r2SCAN+rVV10 predicts that CsTl₂AcCl₆ (space group R3, no. 146) has a mean Bader charge on cesium atoms of 0.88 e, a mean Bader charge on thallium atoms of 0.75 e, a mean Bader charge on actinium atoms of 2.25 e and a mean Bader charge on chlorine atoms of -0.77 e.

r2SCAN+rVV10 gives C14H11GdN2O11 (space group P-1) a N 2p orbital occupancy per atom of 3.5, an occupied N 2p band centre relative to the VBM of -3.73 eV, a H 1s orbital occupancy per atom of 0.5, an occupied H 1s band centre relative to the VBM of -6.24 eV, a Gd 5d orbital occupancy per atom of 1.2 and an occupied Gd 5d band centre relative to the VBM of -3.29 eV.

r2SCAN+rVV10 predicts that AgCuIn₂Se₄ (space group I4̄, no. 82) has an effective mass of conduction electrons within the a–b plane of 0.044 m₀ and an effective electron mass in the c direction of 0.038 m₀.

r2SCAN+rVV10 predicts that ytterbium monotelluride (space group Fm3̄m, no. 225) has a minimum Yb–Te interatomic distance of 3.11 Å.

r2SCAN+rVV10 predicts that KInSiSe₃ (space group P1̄, no. 2) has a minimum Si–Se interatomic distance of 2.24 Å, a minimum In–Se interatomic distance of 2.90 Å and a minimum K–Se interatomic distance of 3.33 Å.

r2SCAN gives YCuAuSi₂ (space group I4̄m2, no. 119) a reflectivity for light of wavelength 450 nm of 47 %, a reflectivity for light of wavelength 550 nm of 45 %, a reflectivity for light of wavelength 633 nm of 50 % and a reflectivity for light of wavelength 650 nm of 51 %.

r2SCAN predicts that Ti₆CuAl₃ (space group P2₁/m, no. 11) has a calculated Eg of 0.0 eV.

r2SCAN predicts that V2BC (space group Cmcm) has an ε′(633 nm) of -1.9 and an optical dielectric constant (imaginary part, 633 nm) of 23.

r2SCAN+rVV10 gives Tl₂AgNp₃S₈ (space group Cm, no. 8) a DOS effective mass md* of the conduction band of 3.0 m₀, an effective density of states at the conduction band edge at room temperature of 1.3e+20 cm⁻³, an energy difference from the first conduction band to the next with the same spin of 0.65 eV, a hole effective mass of 2.9 m₀, a mdh* of 5.6 m₀ and a hole effective density of states (Nv) at room temperature of 3.3e+20 cm⁻³.

r2SCAN gives tellurium dioxide (space group Ima2, no. 46) a mean Bader charge on tellurium atoms of 2.45 e and a mean Bader charge on oxygen atoms of -1.22 e.

r2SCAN gives NiSn₂Te₂F₂ (space group P4̄m2, no. 115) a nickel 3d density of states at the Fermi energy per eV per nickel atom of 1.28, a tin 5s density of states at the Fermi energy per eV per tin atom of 0.089, a tin 5p density of states at the Fermi energy per eV per tin atom of 0.14, a tellurium 5s density of states at the Fermi energy per eV per tellurium atom of 0.024, a tellurium 5p density of states at the Fermi energy per eV per tellurium atom of 0.64 and a fluorine 2p density of states at the Fermi energy per eV per fluorine atom of 0.037.

r2SCAN+rVV10 gives FrHgPo (space group Immm, no. 71) an effective electron mass in the c direction of 0.053 m₀, an electron effective mass along a of 0.12 m₀ and an effective electron mass in the b direction of 20 m₀.